{"formula": "AsRu2SbTa2", "sg": "Pm, no. 6", "xc": "r2SCAN meta-GGA", "calculated least direct gap [eV]": 1.21, "calculated band gap with spin-orbit coupling [eV]": 0.79}
{"formula": "AgGaIn", "sg": "Pmmm, no. 47", "xc": "r2SCAN meta-GGA", "resistivity times mean free path along worst axis [×10⁻¹⁶ Ω m²]": 14.0}